Computed values

A Sn atom (in C5H15N2O3Sn; bonded to O and 2 N, and to O of the surface) of the adsorbed product of the step O-SnMe(NMe2)2* + O3 → O-Sn(NMe2)2(OOOMe)* (earlier: SnMe(NMe2)3 binds at O-H and loses NMe2 as HNMe2) on α-cristobalite SiO2(101) with 4.9 single silanols per nm² (coverage 0.61 per nm²) was studied in PBEsol ΔSCF on r²SCAN+rVV10 geometries (remark: not checked against measurements; the product may have lower forms), where its core-level Sn 3d5/2 binding-energy shift (relative to Sn bonded to 3 N and C in gaseous SnMe(NMe2)3) equals 1.43 eV.